Computed values

DFT-r2SCAN gives substitutional oxygen on the boron site in B₂GeMn₅ [Fmmm] (1/8 substitution) a ΔE_sub of 0.08 eV.